First-principles data

formula	symmetry	method	result
trigonal Mn$_2$Co$_3$Si	P$\bar{3}$m1, No. 164	phonons alone in PBEsol, with the spins held in order, at 300 K	phonon-limited resistivity at 300 K 11.66 μΩ cm; phonon-limited mean free path of electrons at 300 K 19.4 nm
tetragonal FeCo$_5$Ga$_2$	I4/mmm, No. 139	r²SCAN, with independent particles	film's extinction coefficient k at 248 nm 1.93; film's refractive index n at 248 nm 1.73
orthorhombic Y$_2$B$_3$C$_2$	Cmmm, No. 65	r²SCAN	energy of formation -0.60 eV per atom
FeB-type YCu	-	anisotropic Eliashberg theory in r²SCAN	superconducting temperature by anisotropic Eliashberg theory in r2SCAN, with any correction for spin-orbit coupling 0.3 K